PBEsol0 gives BaIn₂S₂Se₂ (#66) a computed band gap of 3.61 eV. PBEsol predicts that the mercury zinc telluride HgZn₄Te₅ (#119) has a computed band gap of 0.68 eV. vdW-DF-C09 gives TiVS2Te2 (P-6m2) a computed band gap of 0.00 eV. HSEsol predicts that the tantalum zirconium tungsten carbide TaZr₂W₃C₃ (#156) has a computed band gap of 0.00 eV. r2SCAN gives CoNi₃Cu₂ intermetallic (#10) a computed band gap of 0.00 eV. r²SCAN0 predicts that GeO₄Zr (#65) (under 2 GPa) has a computed band gap of 4.31 eV. r²SCAN-L gives HgCdTe2 (Cm) a computed band gap of 0.18 eV. DD-r²SCANH gives the scandium silver tungsten oxide ScAgW₂O₈ (#119) (under 7.5 GPa) a computed band gap of 3.43 eV. r2SCAN gives CuAl3As2Se2 (P-4m2) a computed band gap of 1.39 eV. HSE06 gives TiPtRu2 (P4/mmm) (on the lattice of TiPtNi2) a computed band gap of 0.00 eV. r2SCAN predicts that Mg₆Zn₃Cd intermetallic (#8) has a computed band gap of 0.00 eV. HSE06+D3(BJ) predicts that STe₂ (#69) has a computed band gap of 0.00 eV. PBEsol+SOC predicts that LaAgPdAu intermetallic (#47) (at the lattice parameters of LaRhPdAu) has a computed band gap of 0.00 eV. r2SCAN predicts that NbRu2 (I4/mmm) has a computed band gap of 0.00 eV. PBEsol gives Ti₃AuRh₂ intermetallic (#123) a computed band gap of 0.00 eV. HSE06 gives the barium strontium gold arsenide BaSrAuAs (#216) a computed band gap of 0.88 eV.